DFT (r2SCAN) predicts that an O atom (bonded to 1 Ga and 2 Zn at 1.85 to 2.00 Å) in amorphous In-Ga-Zn-O (In:Ga:Zn = 2:2:1) (defect-free, melt-quenched sample 7) (remark: such values missed their lab check; a learned potential made the glass) has a quadrupole coupling C_Q of ¹⁷O of 3.38 MHz and a field-gradient asymmetry η of 0.56.
LAK on r2SCAN geometries predicts that an O atom (bonded to 2 In and 2 Ga at 1.87 to 2.48 Å) in amorphous In-Ga-Zn-O (In:Ga:Zn = 1:2:1) (defect-free, melt-quenched sample 1) (remark: such values missed their lab check; a learned potential made the glass) has a quadrupole coupling C_Q of ¹⁷O of 2.54 MHz.
LAK on r2SCAN geometries gives an O atom (bonded to 2 Ga and 1 Zn at 1.83 to 1.93 Å) in amorphous In-Ga-Zn-O (In:Ga:Zn = 2:1:1) (defect-free, melt-quenched sample 6) (remark: such values missed their lab check; a learned potential made the glass) a quadrupole coupling C_Q of ¹⁷O of 6.13 MHz.
HSE06 on r2SCAN geometries predicts that an O atom (bonded to 2 In and 1 Ga; 3.00 Å from the defect) at an O vacancy holding one H (charge -1; as H on metal; the missing O was bonded to 1 In and 2 Ga; nearest metals Ga at 1.8 Å, In at 2.0 Å, Ga at 2.7 Å, Ga at 3.0 Å and Ga at 3.5 Å) in amorphous InGaO_x (In/Ga = 3/1) (remark: such values missed their lab check; a learned potential made the glass; it may ionize in a larger cell; metals trap two of the electrons, and in HSE06 such forms are almost never as stable as charge +1; the sign means little, as η is near 1) has a quadrupole coupling C_Q of ¹⁷O of 3.27 MHz.
HSE06 on r2SCAN geometries predicts that an O atom (bonded to 2 In and 1 Zn at 1.86 to 2.10 Å) in a-InGaZnO4 obtained at a quenching rate of 3 K ps⁻¹ (defect-free, melt-quenched sample 8) (remark: such values missed their lab check; a learned potential made the glass) has a quadrupole coupling C_Q of ¹⁷O of 4.47 MHz.
HSE06 on r2SCAN geometries gives an O atom (bonded to 2 In and 1 Zn at 2.02 to 2.22 Å) in amorphous InZnO_x (In/Zn = 1/1) (defect-free, melt-quenched sample 3) (remark: such values missed their lab check; a learned potential made the glass) a quadrupole coupling C_Q of ¹⁷O of 2.38 MHz.
r2SCAN with semicore states gives an O atom (bonded to 1 In and 3 Zn at 1.92 to 2.12 Å) in amorphous In-Ga-Zn-O (In:Ga:Zn = 1:3:6) (defect-free, melt-quenched sample 3) (remark: such values missed their lab check; a learned potential made the glass) a quadrupole coupling C_Q of ¹⁷O of 2.98 MHz.
DFT (r2SCAN) gives an O atom (bonded to 1 In and 2 Ga; 1.59 Å from the defect) at interstitial H (charge +1; as a hydroxyl; nearest metals Ga at 2.5 Å, Ga at 2.6 Å, In at 2.7 Å, Ga at 2.7 Å and In at 2.9 Å) in amorphous InGaO_x (In/Ga = 1/2) (remark: such values missed their lab check; a learned potential made the glass; includes a lasting rearrangement of the glass) a quadrupole coupling C_Q of ¹⁷O of 4.21 MHz and a field-gradient asymmetry η of 0.50.
HSE06 on r2SCAN geometries gives an O atom (bonded to 2 In, 1 Ga and 1 Zn; 3.24 Å from the defect) at an O vacancy holding one H (charge -1; as H on metal; the missing O was bonded to 3 In and 1 Ga; nearest metals Ga at 2.0 Å, In at 2.3 Å, In at 2.3 Å, In at 2.8 Å and Zn at 3.5 Å) in amorphous In-Ga-Zn oxide (In:Ga:Zn = 3:2:1) (remark: such values missed their lab check; a learned potential made the glass; it may ionize in a larger cell; metals trap two of the electrons, and in HSE06 such forms are almost never as stable as charge +1; includes a lasting rearrangement of the glass) a quadrupole coupling C_Q of ¹⁷O of -4.10 MHz.
HSE06 on r2SCAN geometries gives an O atom (bonded to 2 In and 2 Zn; 3.50 Å from the defect) at an O vacancy (charge +2; the missing O was bonded to 2 In and 2 Zn; nearest metals Zn at 2.3 Å, In at 2.4 Å, Zn at 2.5 Å, In at 2.6 Å and Zn at 3.0 Å) in amorphous In-Ga-Zn-O (In:Ga:Zn = 5:1:6) (remark: such values missed their lab check; a learned potential made the glass; the sign means little, as η is near 1) a quadrupole coupling C_Q of ¹⁷O of -2.99 MHz.
r2SCAN with semicore states gives an O atom (bonded to 1 In and 3 Zn at 2.01 to 2.18 Å) in amorphous InZnO_x (In/Zn = 1/3) (defect-free, melt-quenched sample 4) (remark: such values missed their lab check; a learned potential made the glass) a quadrupole coupling C_Q of ¹⁷O of -1.73 MHz.
LAK on r2SCAN geometries predicts that an O atom (bonded to 3 Zn; to 4 Zn without the defect; 3.34 Å from the defect) at an O vacancy holding one H (charge -1; as H on metal; the missing O was bonded to 1 Ga and 2 Zn; nearest metals Zn at 1.6 Å, Zn at 1.7 Å, Zn at 2.1 Å, Zn at 2.2 Å and Zn at 3.3 Å) in amorphous In-Ga-Zn oxide (In:Ga:Zn = 1:1:4) (remark: such values missed their lab check; a learned potential made the glass; it may ionize in a larger cell; metals trap two of the electrons, and in HSE06 such forms are almost never as stable as charge +1; includes a lasting rearrangement of the glass) has a quadrupole coupling C_Q of ¹⁷O of 3.97 MHz.
LAK on r2SCAN geometries gives an O atom (of a hydroxyl; neighbours Ga at 1.86 Å (which has 4 O), Zn at 1.93 Å (4 O); H at 0.994 Å; 0.99 Å from the defect) at interstitial H (charge -1; as a hydroxyl; nearest metals Ga at 2.4 Å, Zn at 2.6 Å, In at 2.8 Å, In at 2.9 Å and Ga at 3.2 Å) in amorphous In-Ga-Zn oxide (In:Ga:Zn = 1:4:1) (remark: such values missed their lab check; a learned potential made the glass; metals trap two of the electrons, and in HSE06 such forms are almost never as stable as charge +1) a quadrupole coupling C_Q of ¹⁷O of 6.21 MHz and a field-gradient asymmetry η of 0.46.
HSE06 on r2SCAN geometries gives an O atom (bonded to 2 In and 1 Ga at 1.82 to 2.04 Å) in amorphous In-Ga-Zn-O (In:Ga:Zn = 3:1:2) (defect-free, melt-quenched sample 3) (remark: such values missed their lab check; a learned potential made the glass) a quadrupole coupling C_Q of ¹⁷O of 5.78 MHz.
LAK on r2SCAN geometries predicts that an O atom (bonded to 2 In and 1 Ga at 1.88 to 2.18 Å) in amorphous In-Ga-Zn-O (In:Ga:Zn = 3:1:1) (defect-free, melt-quenched sample 3) (remark: such values missed their lab check; a learned potential made the glass) has a quadrupole coupling C_Q of ¹⁷O of 3.43 MHz.
DFT (r2SCAN) predicts that an O atom (bonded to 3 In; 3.91 Å from the defect) at interstitial H (charge -1; as H on metal; nearest metals In at 1.8 Å, In at 2.2 Å, In at 2.5 Å, In at 3.0 Å and In at 3.2 Å) in amorphous InGaO_x (In/Ga = 2/1) (remark: such values missed their lab check; a learned potential made the glass; usually not the lowest form at this charge; includes a lasting rearrangement of the glass) has a quadrupole coupling C_Q of ¹⁷O of 4.21 MHz and a field-gradient asymmetry η of 0.82.
HSE06 on r2SCAN geometries predicts that an O atom (bonded to 4 Zn; 3.21 Å from the defect) at interstitial H (charge -1; as a hydroxyl; nearest metals Zn at 2.5 Å, Zn at 2.7 Å, Zn at 2.8 Å, Ga at 2.9 Å and Ga at 3.0 Å) in amorphous Ga-Zn oxide (Ga:Zn = 1:2) (remark: such values missed their lab check; a learned potential made the glass; it may ionize in a larger cell; metals trap two of the electrons, and in HSE06 such forms are almost never as stable as charge +1) has a quadrupole coupling C_Q of ¹⁷O of 3.09 MHz.
HSE06 on r2SCAN geometries predicts that an O atom (neighbours Ga at 1.87 Å (which has 4 O), Zn at 2.12 Å (4 O), Zn at 2.12 Å (4 O), In at 2.39 Å (6 O); 3.96 Å from the defect) at an O vacancy holding one H (charge +1; as H on metal; the missing O was bonded to 2 In and 2 Zn; nearest metals In at 1.9 Å, Zn at 2.5 Å, In at 2.6 Å, Zn at 3.0 Å and Zn at 3.4 Å) in amorphous In-Ga-Zn-O (In:Ga:Zn = 1:1:2) (remark: such values missed their lab check; a learned potential made the glass) has a quadrupole coupling C_Q of ¹⁷O of 3.44 MHz and a field-gradient asymmetry η of 0.26.
HSE06 on r2SCAN geometries predicts that an O atom (bonded to 3 In and 1 Zn; to 3 In without the defect; 3.58 Å from the defect) at an O vacancy holding two H (charge 0; as two H on metals; the missing O was bonded to 3 In and 1 Zn; nearest metals In at 2.0 Å, In at 2.5 Å, Zn at 2.5 Å, In at 2.7 Å and In at 2.8 Å) in amorphous In-Ga-Zn oxide (In:Ga:Zn = 5:1:3) (remark: such values missed their lab check; a learned potential made the glass; includes a lasting rearrangement of the glass; the sign means little, as η is near 1) has a quadrupole coupling C_Q of ¹⁷O of 4.01 MHz.
DFT (r2SCAN) predicts that an O atom (bonded to 1 In, 1 Ga and 1 Zn at 1.82 to 2.12 Å) in amorphous In-Ga-Zn-O (In:Ga:Zn = 2:1:2) (defect-free, melt-quenched sample 1) (remark: such values missed their lab check; a learned potential made the glass) has a quadrupole coupling C_Q of ¹⁷O of 4.61 MHz and a field-gradient asymmetry η of 0.86.
DFT (r2SCAN) predicts that an O atom (bonded to 2 Ga and 2 Zn at 1.87 to 2.28 Å) in amorphous In-Ga-Zn-O (In:Ga:Zn = 2:3:1) (defect-free, melt-quenched sample 1) (remark: such values missed their lab check; a learned potential made the glass) has a quadrupole coupling C_Q of ¹⁷O of 3.67 MHz and a field-gradient asymmetry η of 0.72.
DFT (r2SCAN) predicts that an O atom (bonded to 3 Ga and 1 Zn; 2.71 Å from the defect) at an O vacancy (charge +2; the missing O was bonded to 1 In, 1 Ga and 1 Zn; nearest metals Zn at 1.7 Å, Ga at 2.0 Å, In at 2.3 Å, Ga at 2.6 Å and Ga at 2.8 Å) in amorphous In-Ga-Zn-O (In:Ga:Zn = 1:3:2) (remark: such values missed their lab check; a learned potential made the glass) has a quadrupole coupling C_Q of ¹⁷O of 2.81 MHz and a field-gradient asymmetry η of 0.70.
DFT (r2SCAN) predicts that an O atom (bonded to 3 Ga; 3.22 Å from the defect) at an O vacancy holding one H (charge -1; as H on metal; the missing O was bonded to 3 Ga; nearest metals Ga at 1.6 Å, Ga at 1.9 Å, Ga at 2.4 Å, Ga at 3.2 Å and Ga at 3.5 Å) in Ga2O3 (amorphous) (remark: such values missed their lab check; a learned potential made the glass; metals trap two of the electrons, and in HSE06 such forms are almost never as stable as charge +1) has a quadrupole coupling C_Q of ¹⁷O of 3.14 MHz and a field-gradient asymmetry η of 0.09.
DFT (r2SCAN) predicts that an O atom (bonded to 2 In and 2 Ga; 2.77 Å from the defect) at an O vacancy holding one H (charge +1; as H on metal; the missing O was bonded to 3 In and 1 Zn; nearest metals In at 2.1 Å, In at 2.3 Å, Zn at 2.3 Å, In at 2.4 Å and Zn at 3.2 Å) in amorphous In-Ga-Zn-O (In:Ga:Zn = 4:2:3) (remark: such values missed their lab check; a learned potential made the glass) has a quadrupole coupling C_Q of ¹⁷O of 1.97 MHz and a field-gradient asymmetry η of 0.56.
LAK on r2SCAN geometries gives an O atom (bonded to 3 In and 1 Zn; 2.88 Å from the defect) at an O vacancy holding two H (charge 0; as two H on metals; the missing O was bonded to 3 In and 1 Zn; nearest metals In at 2.1 Å, In at 2.1 Å, In at 2.1 Å, In at 3.3 Å and In at 3.8 Å) in amorphous In-Ga-Zn oxide (In:Ga:Zn = 4:1:1) (remark: such values missed their lab check; a learned potential made the glass; includes a lasting rearrangement of the glass) a quadrupole coupling C_Q of ¹⁷O of 4.40 MHz.